Crystal	Space group	System	Functional	Remark	Result
YPt2B	P6222	r2SCAN structure	HSE06	-	mean Fermi velocity v_F 3.64 ×10⁵ m/s
WSi2 (tungsten silicide)	I4/mmm, no. 139	Al impurity, rich limits from the elemental reference phases or the onset of spontaneous vacancy formation, neglecting secondary compound phases	optB86b-vdW on r2SCAN geometries	not checked against measurements; may not be converged with the cell's size; this route is in doubt	Q_int (equilibrium, W-rich, from the most stable site) 7.05 eV; Q_int (equilibrium, Si-rich, from the most stable site) 6.59 eV
Si–O bond cleavage in SiF3-OSi(CH3)3 (silylated oxide or low-k film cluster model) by HF2⁻ in aqueous solution	-	1 M etchant, 3 more waters treated explicitly, associative channel	ωB97M-V/SMD//B3LYP-D4	this method missed its lab check; rough, as its top isn't a saddle	Gibbs free energy barrier at 25 °C (largest rise from the reactants or any preceding minimum) 30.1 kJ/mol; log10 of the pseudo-first-order Eyring rate constant per bond in s⁻¹ at 25 °C and 1 mol/L etchant 7.5; dilute-limit log k at 25 °C (k = second-order Eyring rate constant per bond in M⁻¹ s⁻¹) 7.5
reactant complex of the gas-phase abstraction Rh(C2H4)2(acac) + CH3 → Rh(CH3C(O)CHC(CH2)O)(C2H4)2 + CH4	-	doublet; acac: acetylacetonate	PW6B95-D3(BJ)//ωB97X-D3(BJ)	not checked against measurements	enthalpy minus the summed enthalpies of the isolated reactants, all at 298 K -46.1 kJ/mol